DFT results

| crystal | theory | remark | result |
|---|---|---|---|
| gaseous Ni(C2H5)Cl | r²SCAN-D4//ωB97X-D3(BJ) | - | energy of the triplet relative to the singlet 29.1 kJ/mol |
| gaseous Mo(N(CH3)2)3(HCOO) | ωB97M-V//ωB97X-D3(BJ) | - | energy of the triplet relative to the singlet 10.9 kJ/mol |
| gaseous Ni(NH2)2Cl2 | ωB97M-V//ωB97X-V | spin-contaminated; a species has a lower, rearranged form | energy of the triplet relative to the singlet 8.5 kJ/mol; energy of the quintet relative to the singlet 26.5 kJ/mol |
| gaseous RhCl3(CO) | r²SCAN-D4//ωB97X-D3(BJ) | - | energy of the triplet relative to the singlet 8.3 kJ/mol |